Calculated properties

According to r2SCAN, tetragonal Ti$_{5}$Pt$_{5}$AlGe$_{2}$Si$_{2}$ (No. 119) (remark: the magnetic order is undecided) has a net moment of 0.04 μB/atom.
At the HSE06 level, hexagonal CuMgN (No. 194) shows a net moment of 0.00 μB/atom.
According to HSE06+D3, γ-sulphur has a theoretical band gap of 3.20 eV. Experiment gives S (Fddd) a band gap of 2.5 eV.
At the PBEsol, with HSE06's band energies level, trigonal ordered MoSe$_{0.5}$S$_{1.5}$ (No. 156) shows an acoustic phonons' share of the holes' resistance, to the nearest 5% of 50 %, a momentum relaxation time of holes of 130 fs, a hole mobility along c, where the crystal is tetragonal, trigonal or hexagonal of 160 cm²/(V s), a hole mobility from full matrix elements, along the best axis of 410 cm²/(V s), a size of the Seebeck coefficient with 10¹⁸ holes per cm³, by that model of 390 μV/K and a holes' density-of-states mass on HSE06's bands of 0.70 mₑ.
At the HSE06 level, Mg2Sn2AsP3 (C2) shows a theoretical band gap of 1.92 eV.
According to r2SCAN, rhombohedral Ti$_{3}$Nb$_{2}$CN$_{4}$ (No. 166) has a density of 6.52 g/cm³, an energy above competing phases of 50 meV/atom, a cohesive energy of 6.88 eV/atom and a states at Fermi level of 0.41 per eV per atom.
According to r2SCAN, the (001) surface of Hf4TaNbAl2 (Amm2) has a surface energy of 2.15 J/m2.
At the r2SCAN level, hexagonal zirconium mononitride (No. 194) shows a resistivity at 300 K of a square wire 8 nm wide in r2SCAN of 35.8 μΩ cm.
At the r2SCAN level, cubic PbP (No. 225) shows a volume of 24.0 Å³/atom.
At the r2SCAN level, tetragonal Ti$_{4}$Ru$_{3}$ (No. 139) shows a theoretical band gap of 0.00 eV.
At the r2SCAN level, rock-salt CaO (Fm-3m) shows an energy of formation of -3.22 eV/atom. Experiment gives it a formation enthalpy of -635.09 kJ/mol.
At the HSE06+D3 level, NaSiN (R3m) shows a net moment of 0.00 μB/atom.
According to r2SCAN, CuHgZnGaSeS3 (P1) has a shear modulus of 29 GPa and a Young's modulus of 76 GPa.
According to HSE06, orthorhombic CsBa$_{2}$I$_{5}$ (No. 63) has an energy of formation of -1.93 eV/atom.
According to r²SCAN+rVV10, monoclinic Rb$_{2}$BaSnTe$_{4}$ (No. 14) has a net moment of 0.00 μB/atom.
At the r2SCAN level, cubic sodium phosphide (No. 198) (non-spin-polarized) shows a density of 1.97 g/cm³. In the lab, Na3P (Na3As type, P63/mmc) shows a density of 1.74 g/cm³ (298 K).
At the perturbation theory (r²SCAN) level, tetragonal TlInSe2 (I4/mcm) (temperature: 600, bands: hse06, carriers: electrons, doping: 19) shows an electronic permittivity, as AMSET was given it of 8.4.
According to DD-r²SCANH with spin-orbit coupling, orthorhombic ZnCoRhO$_{4}$ (No. 74) has a theoretical band gap of 2.46 eV.
At the r²SCANh level, monoclinic lanthanum dititanate (No. 4) shows a theoretical least direct gap of 4.24 eV, a theoretical band gap with spin-orbit coupling of 4.21 eV, a density of 5.80 g/cm³ and an energy above competing phases of -27 meV/atom. As measured, La2Ti2O7 (P21) has a band gap of 3.8 eV (monoclinic perovskite) and a density of 5.6 g/cm³.
According to r²SCAN+rVV10, monoclinic Ag$_{2}$HgSiTeS$_{3}$ (No. 8) has a shear modulus of 15 GPa and a Young's modulus of 42 GPa.
At the Boltzmann equation in r²SCAN+U level, rhombohedral MgRh$_{2}$TiO$_{6}$ (No. 146) shows a share of the lattice thermal conductivity that is tunnelling between modes at 300 K by the Boltzmann equation in r2SCAN+U of 1.47 %, a ratio of the best direction's lattice thermal conductivity to the worst's at 300 K by the Boltzmann equation in r2SCAN+U of 1.21, a lattice thermal conductivity in its worst direction at 300 K by the Boltzmann equation in r2SCAN+U of 16.99 W/(m K), a mean width of the phonons, as a share of their frequency, at 300 K by the Boltzmann equation in r2SCAN+U of 1.22 % and a mean lattice thermal conductivity at 300 K by the Boltzmann equation in r2SCAN+U of 18.21 W/(m K).
According to r2SCAN, a (10$\bar{1}$2)-oriented surface of hexagonal Zr$_{2}$CN (No. 194) has a work function of 3.34 eV.
At the r²SCAN+rVV10 level, aurostibite (gold diantimonide) shows a spin polarisation of the current, negative for the minority spin of 0.00 %, a root-mean-square Fermi velocity of 7.97 10⁵ m/s, a lowest plasma frequency of any direction of 4.96 eV, a resistivity times mean free path of 16.7 10⁻¹⁶ Ω m², a resistivity times mean free path, along the best axis of 16.7 10⁻¹⁶ Ω m² and a resistivity times mean free path, along the worst axis of 16.7 10⁻¹⁶ Ω m².
According to Boltzmann equation in r²SCAN, with H's mass set to 5.3, α-MgH2 (P42/mnm) (temperature: 300, mass of: H, mass: 5.3) has a mean lattice thermal conductivity at 300 K by the Boltzmann equation in r2SCAN, with one element's mass changed of 17.42 W/(m K), a lattice thermal conductivity in its best direction at 300 K by the Boltzmann equation in r2SCAN, with one element's mass changed of 23.90 W/(m K), a lattice thermal conductivity in its worst direction at 300 K by the Boltzmann equation in r2SCAN, with one element's mass changed of 14.18 W/(m K), a ratio of the best direction's lattice thermal conductivity to the worst's at 300 K by the Boltzmann equation in r2SCAN, with one element's mass changed of 1.68, a mean lattice thermal conductivity with one isotope of each element at 300 K by the Boltzmann equation in r2SCAN, with one element's mass changed of 18.05 W/(m K) and a mean width of the phonons, as a share of their frequency, at 300 K by the Boltzmann equation in r2SCAN, with one element's mass changed of 1.61 %.